Computed values

## RbCuHf2Te5 (P21/m, no. 11)
r2SCAN results
energy of formation: -0.94 eV/atom

## AgNi3Cl8 (P2/m)
r2SCAN+U results
energy of formation: -0.89 eV/atom

## TiVCo4Ge2 (P4/mmm, no. 123)
r2SCAN results
energy of formation: -0.38 eV/atom

## YCu4AuS4 (C2/c, no. 15)
PBE results
energy of formation: -0.61 eV/atom

## Na7Co2O8 (Pm, no. 6)
r2SCAN results
energy of formation: -1.39 eV/atom

## sudburyite (PdSb) (P63/mmc)
r2SCAN results
energy of formation: -0.43 eV/atom

## LiMgNi3Ga (P63mc, no. 186), spin-unpolarized
r2SCAN+rVV10 results
energy of formation: -0.23 eV/atom

## Mg2MnCrTe4 (I-42m, no. 121)
PBE results
energy of formation: -0.37 eV/atom

## HfIr (P21/m)
r2SCAN results
energy of formation: -1.00 eV/atom
measured: HfIr (phase not stated): formation enthalpy = -196.1 kJ/mol (crystal structure not reported)

## PbSnMo2S6 (P1, no. 1)
r2SCAN+rVV10 results
energy of formation: -0.81 eV/atom

## Zr3InN (Pm-3m, no. 221)
PBE results
energy of formation: -0.86 eV/atom

## TlAuS2 (Cmcm)
r2SCAN results
energy of formation: -0.19 eV/atom

## Ag2Te (P212121, no. 19)
r2SCAN+rVV10 results
energy of formation: -0.08 eV/atom
measured: Ag2Te (P21/c): formation enthalpy = -0.124 eV/atom (298.15 K)

## Cs2TlBiF6 (Fm-3m, no. 225)
PBE results
energy of formation: -2.44 eV/atom

## K2SrI4 (I-42d, no. 122)
r2SCAN+rVV10 results
energy of formation: -1.79 eV/atom

## HfVNiB6 (Pmma, no. 51)
r2SCAN results
energy of formation: -0.62 eV/atom